First-principles data

[B3LYP] wurtzite GaAs in P63mc, +3.6% uniaxial strain along [0001], other dimensions held: calculated minimum direct band gap = 1.199 eV [measured: unstrained GaAs (sphalerite, F-43m): band gap 1.43 eV (at Γ)]
[SevenNet-0+D3(BJ) (machine-learned potential)] TiSiO4 in I41md: average volume per atom = 9.1 A^3/atom
[PBE+D3(BJ)] Ga4 S2 Se1 Te1 in P3m1, -3.6% biaxial strain in the (0001) plane, other dimensions held: direction-averaged in-plane stress σip (positive for tension) = -5.090 GPa
[DFT-PBE] AlNbO4 in P-4m2, at 10 GPa: lowest zone-center optical phonon frequency (negative if imaginary) = -55.20 1/cm